Calculated properties

With AM05, we obtain for the lithium thallium zirconium fluoride LiTlZrF6 (P312, #149) ((0001) in-plane biaxial strain of -3%) a calculated lowest direct bandgap of 5.723 eV.
Calculations on Sc2In2AlN5 (R3m) with r2SCAN+D3(BJ)-ATM yield an average high-frequency dielectric constant of 7.637, a n_∞ (orientational average) of 2.764 and a Δn (n_e − n_o) of -0.027.